Compound; Symmetry; Case; Theory; r2SCAN T_c for p-type doping of 0.1 holes per atom [K]; r2SCAN-based critical temperature for superconductivity in anisotropic theory under p-type doping of 0.1 holes per atom [K]; λ (r2SCAN, 0.1 holes/atom); Allen–Dynes log-average phonon frequency (0.1 holes/atom, r2SCAN) [meV]
rhombohedral lithium borocarbide; R3m; carriers: holes, per-atom: 0.1; DFT (r2SCAN); 55.8; 95.6; 1.17; 51.3